DFT results

monoclinic BaAgInP$_{2}$ (space group C2/m), neutral vacant In site (Va$_{\mathrm{In}}$), 30-atom cell, from the pure elements by SCAN+rVV10 (remark: doubtful: it includes the strain energy of another functional's geometry) => energy of formation 2.27 eV
rhombohedral ordered Hg$_{0.25}$Zn$_{0.75}$S (space group R3m), neutral Zn-on-Hg antisite (Zn$_{\mathrm{Hg}}$) (site 1 of 2), 48-atom cell, from the pure elements by r²SCAN => energy of formation -1.79 eV
orthorhombic Ti$_{2}$NbCo$_{2}$Al$_{3}$ (space group Pmm2), neutral N interstitial (N$_{\mathrm{i}}$), 32-atom cell, from the pure elements by r²SCAN (remark: doubtful) => energy of formation -2.21 eV
trigonal Mg$_{3}$Pd$_{4}$Al$_{2}$ (space group P$\bar{3}$m1), neutral Al-on-Pd antisite (Al$_{\mathrm{Pd}}$) (8-fold site), 36-atom cell, from the pure elements by r²SCAN+SOC (remark: doubtful: it includes the strain energy of another functional's geometry) => energy of formation 1.44 eV
orthorhombic InGa$_{3}$Al$_{2}$P$_{6}$ (space group Pmm2), neutral vacant P site (Va$_{\mathrm{P}}$) (site 6 of 6), 24-atom cell, from the pure elements by rSCAN (remark: doubtful: it includes the strain energy of another functional's geometry) => energy of formation 3.92 eV
Hf5Nb3CN7 (space group Pm), neutral Nb vacancy (site 2 of 3), 32-atom cell, from the pure elements by r²SCAN => energy of formation 1.60 eV
orthorhombic SrMgCu$_{10}$ (space group Pmmm), neutral vacant Cu site (Va$_{\mathrm{Cu}}$) (site 5 of 5), 24-atom cell, from the pure elements by r²SCAN => energy of formation 1.14 eV
YTaCo4B4 (space group P4/mmm), neutral Ta vacancy, 40-atom cell, from the pure elements by r²SCAN+rVV10 (remark: doubtful: it includes the strain energy of another functional's geometry) => energy of formation 4.11 eV
rhombohedral WCo$_{4}$NiSi$_{9}$ (space group R3m), neutral vacant Si site (Va$_{\mathrm{Si}}$) (site 2 of 9), 45-atom cell, from the pure elements by PET-OMat-S (machine-learned potential) => energy of formation 1.94 eV
trigonal SnPtS$_{4}$ (space group P3m1), neutral Sn self-interstitial (Sn$_{\mathrm{i}}$), 24-atom cell, from the pure elements by MACE-MPA-0+D3(BJ) (machine-learned potential) => energy of formation 1.04 eV
tetragonal YPt$_{2}$Zn (space group P4/mmm), neutral vacant Zn site (Va$_{\mathrm{Zn}}$), 32-atom cell, from the pure elements by PET-MAD-S 1.6 (machine-learned potential) => energy of formation 1.08 eV
cubic CsVN$_{2}$ (space group Fd$\bar{3}$m), neutral vacant vanadium site (Va$_{\mathrm{V}}$), 32-atom cell, from the pure elements by vdW-DF (remark: doubtful: it includes the strain energy of another functional's geometry) => energy of formation 11.10 eV
tetragonal ThFe$_{2}$Ge$_{2}$ (space group I4/mmm), neutral vacant Th site (Va$_{\mathrm{Th}}$), 25-atom cell, from the pure elements by GGA-PBEsol => energy of formation 5.04 eV
rhombohedral Sc$_{4}$Ru$_{2}$GaSn (space group R$\bar{3}$m), neutral vacant Sn site (Va$_{\mathrm{Sn}}$), 32-atom cell, from the pure elements by HSE (remark: doubtful: it includes the strain energy of another functional's geometry) => energy of formation 1.24 eV
Ca7Sn2GeN2 (space group Cmmm), neutral Ca vacancy (site 2 of 4), 24-atom cell, from the pure elements by GGA-PBEsol => energy of formation 2.72 eV
In7P3AsSb3 (space group Cm), neutral P-on-In antisite (site 6 of 7), 42-atom cell, from the pure elements by PBEsol+D3(BJ) (remark: doubtful: it includes the strain energy of another functional's geometry) => energy of formation 2.20 eV
tetragonal Pd$_{3}$Ge (space group I4/mcm), neutral vacant Ge site (Va$_{\mathrm{Ge}}$), 32-atom cell, Ge-rich by HSE (remark: doubtful: it includes the strain energy of another functional's geometry) => energy of formation 3.22 eV
tetragonal BaPtGa$_{3}$ (space group I4mm), neutral Ga-on-Pt antisite (Ga$_{\mathrm{Pt}}$), 25-atom cell, from the pure elements by optB88-vdW (remark: doubtful: it includes the strain energy of another functional's geometry) => energy of formation 1.03 eV
rhombohedral ScAgTe$_{2}$ (space group R3m), neutral Ag-on-Te antisite (Ag$_{\mathrm{Te}}$) (4-fold site), 28-atom cell, from the pure elements by r²SCAN+D3(BJ) => energy of formation 3.54 eV
SrCuGaSi2 (space group I-4m2), neutral C interstitial, 25-atom cell, from the pure elements by PET-MAD-S 1.6 (machine-learned potential) (remark: doubtful) => energy of formation 1.66 eV
Ti2Pt2S3Se5 (space group Pm), neutral S vacancy (site 2 of 3), 24-atom cell, from the pure elements by LDA (remark: doubtful: it includes the strain energy of another functional's geometry) => energy of formation 2.77 eV
YRu2Ga2C (space group P4/mmm), neutral C vacancy, 24-atom cell, from the pure elements by r²SCAN => energy of formation -0.69 eV
hexagonal Na$_{2}$NbVS$_{4}$ (space group P$\bar{6}$m2), neutral vacant S site (Va$_{\mathrm{S}}$) (3-fold site), 32-atom cell, from the pure elements by GGA-PBEsol (remark: doubtful: a label or description may not fit the structure that was computed) => energy of formation 3.81 eV
Nb3Ni (space group Pm-3n), neutral Nb vacancy, 32-atom cell, Ni-rich by GGA-PBEsol => energy of formation 2.37 eV
Ca4Ga2Al (space group R-3m), neutral Ga interstitial, 28-atom cell, from the pure elements by SCAN+rVV10 (remark: doubtful: it includes the strain energy of another functional's geometry) => energy of formation -1.13 eV
rhombohedral Zr$_{2}$WTi$_{2}$C$_{5}$ (space group R3m), neutral vacant W site (Va$_{\mathrm{W}}$), 40-atom cell, from the pure elements by HSE (remark: doubtful: it includes the strain energy of another functional's geometry) => energy of formation 4.94 eV
Ga4Al3P7 (space group Imm2), neutral Al vacancy (site 2 of 2), 28-atom cell, from the pure elements by HSE (remark: doubtful: it includes the strain energy of another functional's geometry) => energy of formation 5.66 eV
orthorhombic Sr$_{4}$Cu$_{3}$Ga (space group Pmm2), neutral vacant Sr site (Va$_{\mathrm{Sr}}$) (next to 6 Cu, 1 Ga and 6 Sr), 32-atom cell, from the pure elements by vdW-DF3-opt1 (remark: doubtful: it includes the strain energy of another functional's geometry) => energy of formation 1.89 eV
WMoAl10 (space group P312), neutral Al vacancy (site 1 of 5), 36-atom cell, from the pure elements by BEEF-vdW (remark: doubtful: it includes the strain energy of another functional's geometry) => energy of formation 1.92 eV
rhombohedral CdZn$_{3}$SnO$_{6}$ (space group R3m), neutral vacant O site (Va$_{\mathrm{O}}$) (next to 4 Zn), 33-atom cell, from the pure elements by r²SCAN+D3(BJ) => energy of formation 3.00 eV
Mg2TiRh4In (space group P4/mmm), neutral Ti vacancy, 32-atom cell, from the pure elements by BLYP (remark: doubtful: it includes the strain energy of another functional's geometry) => energy of formation 3.70 eV
tetragonal Ti$_{2}$Pd$_{2}$GaBi (space group I$\bar{4}$2d), neutral Pd-on-Bi antisite (Pd$_{\mathrm{Bi}}$), 24-atom cell, from the pure elements by GGA-PBEsol => energy of formation 1.89 eV